Simulation summary

Task: estimate the DFT-r2SCAN result for the (101) face of La2 Pd2 Sn1 in #127 (12.2 Å film).
Answer: surface energy 1.08 J m⁻²

Q: What does DFT (LDA) give for Al5 Co3 Ru2 in #123?
A: The electronic density of states near the Fermi level (within about 0.2 eV) is 0.504 states/eV per atom.

Task: estimate the DFT-r2SCAN result for Au4 C6 S1 Se5 in #1 (remark: doubtful: it includes the strain energy of another functional's geometry).
Answer: ΔE_mix vs. P-1 Au2C3S3 and P-1 Au2C3Se3 0.251 meV atom⁻¹

Q: What does DFT-PBEsol give for the (010) face of Al1 Ni2 Pt3 in #65 (17.4 Å film)?
A: The magnetic moment per atom is 0.23 μB/atom.

Q: What does vdW-DF3-opt2 give for BeHg2Te3 in P3m1?
A: The heat of formation is -0.11 eV atom⁻¹.

Task: estimate the DFT-HSE06 result for the (11-20) surface of AgBr3 in R-3m (6.3 Å film).
Answer: computed band gap E_g 2.04 eV

Q: What does DFT-r2SCAN give for the (111) surface of YbIn3 in Pm-3m (13.2 Å film)?
A: The workfunction is 3.86 eV.

Task: estimate the DFT-HSE06 result for the (11-20) face of Br6 Mg1 Rb1 Sb1 in #149 (7.1 Å film).
Answer: electron affinity χ 3.38 eV

Task: estimate the rSCAN result for As4 Ga2 Si1 Zn1 in #121 (remark: doubtful).
Answer: electron band mass 0.08 m0

Task: estimate the r²SCAN+rVV10 result for a Sb-on-Se substitution in Se1 Sn3 Te2 in #164 (1 in 4).
Answer: computed E_gap (HOMO-LUMO) 0.000 eV

Task: estimate the DFT (LDA) result for Ag1 Au1 In4 in #97 (remark: doubtful).
Answer: electronic density of states near the Fermi level (within about 0.4 eV) 0.329 states/eV per atom

Task: estimate the DFT-r2SCAN result for a neutral Cl interstitial in CsClF2 in C2/m (32-atom cell).
Answer: largest displacement magnitude among host-lattice atoms 0.610 Å

Q: What does DFT-r2SCAN give for neutral O at an interstitial site in Cu1 Pd1 Sc2 in #225 (32-atom cell)?
A: The largest displacement magnitude among host-lattice atoms is 0.442 Å.

Task: estimate the DFT-PBEsol result for a Ge-on-As substitution (site 3 of 5) in As5 Ga6 In2 Sb3 in #156 (1 in 15) (remark: doubtful).
Answer: energy of substitution 0.70 eV

Q: What does DFT-r2SCAN give for Mg1 N5 Zr4 in #87?
A: The density ρ is 6.486 g/cm³, the average distance from each atom to its closest neighbor is 2.253 Å, the unit-cell parameter a is 7.197 Å, the c is 4.539 Å and the mean Zr–neighbor distance (6 nearest neighbors) is 2.279 Å.

Q: What does DFT-HSE06 give for the (010) face of Cu1 F4 Pb1 in #12 (11.5 Å film) (remark: doubtful: the cells may differ in a second way, such as a distortion that only some of them made, so their differences needn't come from the stated change)?
A: The electron affinity χ is 4.84 eV.